Computed values

When Ga-site Hg (HgGa) in Ta2GaC MAX phase (space group P6_3/mmc) (1/8 substitution) is calculated with N12, the DOS near EF (about ±0.4 eV) is 0.358 states/eV per atom.

We ran r2SCAN+D3(BJ) on the (11-20) surface of Ga5N2As2Sb (space group R3m) (3.7 Å film) and found that its E_vac − E_CBM is 3.56 eV.

When Ba2SrGaO (space group P4/mmm) is calculated with DFT (r2SCAN), the DOS near EF (about ±0.4 eV) is 0.638 states/eV per atom, the isotropic shear modulus μ (Hill approximation) is 21.71 GPa, the Young's modulus (Voigt–Reuss–Hill average) is 54.55 GPa, the elastic modulus C11 is 62.71 GPa, the elastic modulus C12 is 15.23 GPa and the elastic modulus C13 is 28.37 GPa.

When Ta substituting for Nb in Nb6MoRu (space group Pm-3) (1 in 24) is calculated with hybrid DFT (HSE06), the DOS near EF (about ±0.4 eV) is 0.766 states/eV per atom.